DFT results

When the abstraction In(CH3)3(g) + O(g) → In(CH2)(CH3)2(g) + OH(g) is calculated with PW6B95-D3(BJ)//ωB97X-D3(BJ), the enthalpy change from reactants to products at 298 K is -8.3 kJ/mol.